According to MACE-MPA-0 (machine-learned potential), trigonal Ba$_{2}$SrTi$_{3}$O$_{9}$ (No. 156) has a lowest zone-centre optic mode frequency (negative when imaginary) of 92.72 cm-1.
According to PBE+D4, B1 AlN (+1.6% biaxial strain in the (111) plane, other dimensions held) has a lowest zone-centre optic mode frequency (negative when imaginary) of 438.4 cm-1.
According to PET-OMat-S (machine-learned potential), trigonal CdZnO$_{2}$ (No. 156) (-2% biaxial strain in the (0001) plane) has a lowest zone-centre optic mode frequency (negative when imaginary) of 66.58 cm-1.
According to DFT (LDA), tetragonal CuS (No. 131) has a lowest zone-centre optic mode frequency (negative when imaginary) of 131.9 cm-1.
According to MACE-MPA-0 (machine-learned potential), orthorhombic LiAlHf$_{2}$O$_{6}$ (No. 25) has a lowest zone-centre optic mode frequency (negative when imaginary) of -261.3 cm-1.
According to CHGNet 0.3.0 (machine-learned potential), orthorhombic WMo (No. 65) (+4.5% biaxial strain in the (010) plane) has a lowest zone-centre optic mode frequency (negative when imaginary) of 45.72 cm-1.
At the PET-OMAD-S (machine-learned potential) level, Mg2ZrTiS6 (R3) (-2% uniaxial strain along [11-20]) shows a lowest zone-centre optic mode frequency (negative when imaginary) of 92.32 cm-1.
According to DFT (PBE), tetrataenite (NiFe) (+1% biaxial strain in the (001) plane, other dimensions held) has a lowest zone-centre optic mode frequency (negative when imaginary) of 198.3 cm-1.
According to DFT (PBEsol), anatase HfO$_{2}$ (No. 141) (+2.4% shear strain between [110] and [001]) has a lowest zone-centre optic mode frequency (negative when imaginary) of 117.0 cm-1 and a direction-averaged optical dielectric constant of 4.141. In the lab, unstrained HfO2 (phase not stated) shows an electronic permittivity of 4 (refractive index squared).
At the PBE+D3(BJ) level, hexagonal Sn$_{2}$SSe$_{3}$ (No. 187) shows a lowest zone-centre optic mode frequency (negative when imaginary) of -44.38 cm-1.
At the AM05 level, rhombohedral SiC (No. 166) (-0.8% uniaxial strain along [11-20]) shows a lowest zone-centre optic mode frequency (negative when imaginary) of 190.9 cm-1.
According to MACE-MPA-0 (machine-learned potential), tetragonal Li$_{2}$ZnOSe (No. 123) (+1.2% uniaxial strain along [100]) has a lowest zone-centre optic mode frequency (negative when imaginary) of -95.49 cm-1.